Simulation summary

compound, space group, method, formation energy [eV/atom]
NaNbO2, P-3m1, PBE, -1.68